Q: What does PET-OMat-S (machine-learned potential) give for WRu4Ir [Amm2] (-1.2% [100] uniaxial strain)?
A: The strain energy is 3.128 meV/atom and the σ_uniaxial (tensile > 0) is -5.855 GPa.

Task: estimate the MACE-MPA-0 (machine-learned potential) result for LaYAl2O6 [R32] (-0.8% equibiaxial strain in (0001)).
Answer: strain energy 1.967 meV/atom and avg. in-plane stress (+ = tension) -3.656 GPa

Task: estimate the PET-OMAD-S (machine-learned potential) result for ordered ZrIn1.5Al1.5 [P-4m2] (-1.5% [001] uniaxial strain).
Answer: strain energy 1.255 meV/atom and σ_uniaxial (tensile > 0) -1.368 GPa

Task: estimate the DFT-PBE result for Sc2InAlN4 [C2/m] (+0.8% [100] uniaxial strain).
Answer: strain energy 0.705 meV/atom and σ_uniaxial (tensile > 0) 2.700 GPa

Q: What does DFT-PBEsol give for barium calcium tungstate [I4/m] (-3% equibiaxial strain in (110))?
A: The strain energy is 24.63 meV/atom and the avg. in-plane stress (+ = tension) is -9.380 GPa.

Task: estimate the DFT (LDA) result for AgCu [P4/mmm] (-1.5% [001] uniaxial strain) (remark: doubtful: the k-mesh, or the interpolation on it, may be too coarse).
Answer: strain energy 1.048 meV/atom and σ_uniaxial (tensile > 0) -1.345 GPa

Task: estimate the DFT-PBEsol result for K2NiF4-type barium orthostannate (under biaxial strain of +3% in the (110) plane, other dimensions fixed).
Answer: strain energy 20.63 meV/atom and avg. in-plane stress (+ = tension) 6.495 GPa

Q: What does DFT-PBE give for PtNi3AuZn3 [P-4m2] (-0.8% equibiaxial strain in (100))?
A: The strain energy is 0.925 meV/atom and the avg. in-plane stress (+ = tension) is -1.402 GPa.

Q: What does PET-MAD-S 1.6 (machine-learned potential) give for rhombohedral cesium germanium bromide (applied [0001]–[11-20] shear of +2.25%)?
A: The strain energy is 0.542 meV/atom and the stress in shear is 0.201 GPa.

Task: estimate the DFT-PBEsol result for Si5C3Ge2 [Cm] (+2.4% uniaxial strain along [001]) (remark: doubtful).
Answer: strain energy 4.257 meV/atom

Q: What does DFT-PBEsol give for a sheet of W2SeTe3 (+0.75% biaxial strain in its plane)?
A: The strain energy is 1.458 meV/atom and the avg. in-plane σ_2D (tension > 0) is 1.041 N/m.

Q: What does PET-OMAD-S (machine-learned potential) give for ZrVSi [P4/nmm] (+4.5% shear strain between [001] and [100])?
A: The strain energy is 9.020 meV/atom and the stress in shear is 4.081 GPa.

Task: estimate the DFT-PBE result for BiSn [Fm-3m] (-1% [110] uniaxial strain).
Answer: strain energy 0.190 meV/atom and σ_uniaxial (tensile > 0) -0.181 GPa

Q: What does PET-MAD-S 1.6+D3(BJ) (machine-learned potential) give for defect chalcopyrite cadmium thioaluminate [I-4] (-1% equibiaxial strain in (110))?
A: The strain energy is 1.251 meV/atom and the avg. in-plane stress (+ = tension) is -0.910 GPa.

Task: estimate the MEAM (force field) result for L10 FePt [P4/mmm] (+1.6% biaxial strain in the (001) plane).
Answer: strain energy 3.846 meV/atom and avg. in-plane stress (+ = tension) 2.810 GPa

Task: estimate the DFT-PBEsol result for zirconia [P42/nmc] (+1.5% [001] uniaxial strain).
Answer: strain energy 1.972 meV/atom and σ_uniaxial (tensile > 0) 4.163 GPa